r2SCAN0 predicts that alpha-SrSiO₃ in C2/c, monoclinic has a net magnetic moment μ of 0.00 μ_B/atom.
r2SCAN+U+rVV10 gives huebnerite MnWO₄ a net magnetic moment μ of 0.00 μ_B/atom.
DFT-r2SCAN predicts that cubic Nb₃Zn in Pm-3n, cubic has a net magnetic moment μ of 0.00 μ_B/atom.
DFT-r2SCAN gives rhombohedral CaZrN₂ in R-3m, rhombohedral a net magnetic moment μ of 0.00 μ_B/atom.
r2SCAN+rVV10 gives tetragonal CaCoSi in P4/nmm, tetragonal a net magnetic moment μ of 0.00 μ_B/atom.
DFT-r2SCAN gives monoclinic Ag₆V₂F₉ in C2/c, monoclinic (remark: the magnetic order is undecided) a net magnetic moment μ of 0.20 μ_B/atom.
DFT-PBE gives TiBeB in Cmcm a net magnetic moment μ of 0.00 μ_B/atom.
r2SCAN+U gives rhombohedral BiFeO3 in R3c a net magnetic moment μ of 0.00 μ_B/atom. As measured, BiFeO3 (perovskite) has a saturation moment per atom of 0.01 μB (in a saturating field, 5 K, weak ferromagnetism of canted antiferromagnet, epitaxial film, SQUID magnetometry).
DFT-r2SCAN predicts that cubic Ba₂SrMoO₆ in Fm-3m, cubic has a net magnetic moment μ of 0.00 μ_B/atom.
DFT-PBE predicts that trigonal Tl₂Lu₂CdTe₅ in P3m1, trigonal has a net magnetic moment μ of 0.00 μ_B/atom.
DFT-r2SCAN predicts that monoclinic Mg₂CdWN₄ in Pc, monoclinic has a net magnetic moment μ of 0.00 μ_B/atom.
DFT-r2SCAN predicts that Cu2PtS6 in Pnnm has a net magnetic moment μ of 0.00 μ_B/atom.
r2SCAN+rVV10 gives Cs3CdTl5 in Cmcm a net magnetic moment μ of 0.00 μ_B/atom.
DFT-r2SCAN predicts that orthorhombic EuIrIn₄ in Cmcm, orthorhombic has a net magnetic moment μ of 0.00 μ_B/atom.
DFT-PBE gives tetragonal Mg(NO₃)₂ in I-42d, tetragonal a net magnetic moment μ of 0.00 μ_B/atom.
DFT-PBE gives Mg3BN3 in P63/mmc a net magnetic moment μ of 0.00 μ_B/atom.
r2SCAN+rVV10 gives tetragonal Sr₄O₂TeSe in P4mm, tetragonal a net magnetic moment μ of 0.00 μ_B/atom.
DFT-r2SCAN predicts that HfMnIr2 in P4/mmm has a net magnetic moment μ of 0.00 μ_B/atom.
r2SCAN+rVV10 gives tetragonal Cd₃As₂ in P4₂/nmc, tetragonal a net magnetic moment μ of 0.00 μ_B/atom.
DFT-r2SCAN predicts that tetragonal Zr₈Rh₃Ag in P4/mmm, tetragonal has a net magnetic moment μ of 0.00 μ_B/atom.
r2SCAN+U gives MoO3-II in P21/m a net magnetic moment μ of 0.00 μ_B/atom.
DFT-r2SCAN predicts that orthorhombic Cs₃NbSn₃Sb₂ in Cmcm, orthorhombic has a net magnetic moment μ of 0.00 μ_B/atom.
r2SCAN+D4 gives triclinic N₂S₆O₄ in P1, triclinic a net magnetic moment μ of 0.00 μ_B/atom.
DFT-PBE gives rhombohedral Ce₂Co₃Si in R-3m, rhombohedral a net magnetic moment μ of 0.00 μ_B/atom.
DFT-r2SCAN gives rhombohedral CdNiO₃ in R-3, rhombohedral a net magnetic moment μ of 0.00 μ_B/atom.
DFT-r2SCAN gives NdTe in Fm-3m (remark: 4f moments left out) a net magnetic moment μ of 0.00 μ_B/atom.
r2SCAN+U predicts that monoclinic KVTcO₅ in P2₁/m, monoclinic has a net magnetic moment μ of 0.00 μ_B/atom.
r2SCAN+rVV10 predicts that orthorhombic SrPdSb in Pnma, orthorhombic has a net magnetic moment μ of 0.00 μ_B/atom.
DFT-r2SCAN gives hexagonal EuHg₃ in P6₃/mmc, hexagonal a net magnetic moment μ of 1.79 μ_B/atom.
r2SCAN+rVV10 predicts that monoclinic TcOF₂ in Cc, monoclinic has a net magnetic moment μ of 0.00 μ_B/atom.
rev-vdW-DF2 gives defect chalcopyrite ZnGa₂Se₄ a net magnetic moment μ of 0.00 μ_B/atom.
DFT-PBE predicts that orthorhombic HgSO₄ in Pmn2₁, orthorhombic has a net magnetic moment μ of 0.00 μ_B/atom.